First-principles data

[r²SCAN] Cu2Al3 (space group P-3m1), free-standing 1.09 nm diameter [0001] nanowire, 32 atoms per repeat, as Al19Cu13, 300 K, current along the wire (remark: not checked against measurements): ballistic conductance (Fermi level shifted by -0.2 eV) = 6.89 G₀, ballistic conductance (Fermi level shifted by -0.1 eV) = 6.76 G₀, ballistic conductance (Fermi level shifted by +0.1 eV) = 5.12 G₀, ballistic conductance (Fermi level shifted by +0.2 eV) = 7.46 G₀
[PBEsol on rescaled r2SCAN geometries] MoSi₂ (space group I4/mmm, no. 139), free-standing [100] NW (diameter 2.04 nm), 78-atom Mo₂₆Si₅₂ repeat unit, axial transport at 300 K (remark: not checked against measurements; functionals differ widely on its moments; its moments gain little, and may vanish with more k-points): ballistic conductance (Fermi level shifted by -0.2 eV) = 13.2 G₀, ballistic conductance (Fermi level shifted by -0.1 eV) = 14.0 G₀, ballistic conductance (Fermi level shifted by +0.1 eV) = 11.3 G₀, ballistic conductance (Fermi level shifted by +0.2 eV) = 9.64 G₀
[r²SCAN] Ta2N (space group P-3m1), free-standing 0.46 nm diameter [0001] nanowire, 6 atoms per repeat, as Ta4N2, 300 K, current along the wire (remark: not checked against measurements; magnetic here, unlike the bulk, perhaps spuriously; another spin state competes): ballistic conductance (Fermi level shifted by -0.2 eV) = 1.09 G₀, ballistic conductance (Fermi level shifted by -0.1 eV) = 1.71 G₀, ballistic conductance (Fermi level shifted by +0.1 eV) = 1.49 G₀, ballistic conductance (Fermi level shifted by +0.2 eV) = 1.30 G₀
[r²SCAN] Al₃Zr (space group I4/mmm, no. 139), free-standing [100] NW (diameter 0.47 nm), Strukturbericht D0₂₃, 4 atoms per translational repeat, stoichiometry Al₃Zr, at 300 K, longitudinal current (remark: not checked against measurements; magnetic here, unlike the bulk, perhaps spuriously; functionals differ widely on its moments): ballistic conductance (Fermi level shifted by -0.2 eV) = 1.10 G₀, ballistic conductance (Fermi level shifted by -0.1 eV) = 1.22 G₀, ballistic conductance (Fermi level shifted by +0.1 eV) = 0.874 G₀, ballistic conductance (Fermi level shifted by +0.2 eV) = 1.35 G₀
[RPBE on rescaled r2SCAN geometries] ZrSi₂ (space group Cmcm, no. 63), free-standing [100] NW (diameter 0.93 nm), 15-atom Zr₅Si₁₀ repeat unit, axial transport at 300 K (remark: not checked against measurements; partly reconstructed from the ideal cut; its moments gain little, and may vanish with more k-points; very sensitive to the Fermi level): ballistic conductance (Fermi level shifted by -0.2 eV) = 3.43 G₀, ballistic conductance (Fermi level shifted by -0.1 eV) = 1.97 G₀, ballistic conductance (Fermi level shifted by +0.1 eV) = 3.30 G₀, ballistic conductance (Fermi level shifted by +0.2 eV) = 3.77 G₀
[RPBE on rescaled r2SCAN geometries] Re (space group P6₃/mmc, no. 194), free-standing [0001] NW (diameter 0.74 nm), 13 atoms per unit cell, T = 300 K, transport along the wire axis (remark: not checked against measurements): ballistic conductance (Fermi level shifted by -0.2 eV) = 2.73 G₀, ballistic conductance (Fermi level shifted by -0.1 eV) = 3.68 G₀, ballistic conductance (Fermi level shifted by +0.1 eV) = 4.58 G₀, ballistic conductance (Fermi level shifted by +0.2 eV) = 6.90 G₀
[RPBE on rescaled r2SCAN geometries] Cu3Al (space group Pmmn), free-standing 0.6 nm diameter [010] nanowire, with the a axis shorter than b, 12 atoms per repeat, as Al3Cu9, 300 K, current along the wire (remark: not checked against measurements; partly reconstructed from the ideal cut): ballistic conductance = 4.36 G₀, ballistic conductance per cross-sectional area = 1.15 ×10¹⁵ S/m², ratio to the bulk's ballistic conductance per area = 1.20, ratio to the bulk's conductivity (at the same constant relaxation time) = 0.903
[PBEsol + non-self-consistent spin-orbit coupling on rescaled r2SCAN geometries] TaSi₂ (space group P6₂22, no. 180), free-standing [101̄0] NW (diameter 0.82 nm), 30-atom Ta₁₀Si₂₀ repeat unit, axial transport at 300 K (remark: not checked against measurements): ballistic conductance (Fermi level shifted by -0.2 eV) = 2.98 G₀, ballistic conductance (Fermi level shifted by -0.1 eV) = 3.11 G₀, ballistic conductance (Fermi level shifted by +0.1 eV) = 2.62 G₀, ballistic conductance (Fermi level shifted by +0.2 eV) = 3.05 G₀
[RPBE on rescaled r2SCAN geometries] PtAl₂ (space group Fm3̄m, no. 225), free-standing [110] NW (diameter 1.46 nm), 41-atom Al₂₇Pt₁₄ repeat unit, axial transport at 300 K (remark: not checked against measurements): ballistic conductance (Fermi level shifted by -0.2 eV) = 9.66 G₀, ballistic conductance (Fermi level shifted by -0.1 eV) = 9.81 G₀, ballistic conductance (Fermi level shifted by +0.1 eV) = 9.76 G₀, ballistic conductance (Fermi level shifted by +0.2 eV) = 11.0 G₀
[r²SCAN] RhSi (space group Pnma), free-standing 0.79 nm diameter [100] nanowire, 20 atoms per repeat, as Rh10Si10, 300 K, current along the wire (remark: not checked against measurements; partly reconstructed from the ideal cut; another spin state competes): ballistic conductance (Fermi level shifted by -0.2 eV) = 1.89 G₀, ballistic conductance (Fermi level shifted by -0.1 eV) = 1.51 G₀, ballistic conductance (Fermi level shifted by +0.1 eV) = 1.28 G₀, ballistic conductance (Fermi level shifted by +0.2 eV) = 2.26 G₀